{"compound": "manganese on the Al sublattice at the Σ3 (112)[1-10] symmetric tilt grain boundary in NiAl with the CsCl structure", "system": "boundary loaded with 2.49 solute atoms per nm²", "method": "DFT (PBEsol)", "magnetic moment at the Mn solute site [Bohr magnetons]": 3.21}
{"compound": "Mn substituting for Si at the Σ11 (113)[1-10] symmetric tilt grain boundary in fluorite CoSi2", "system": "2.13 solute atoms per nm²", "method": "DFT (PBEsol)", "magnetic moment at the Mn solute site [Bohr magnetons]": 3.21}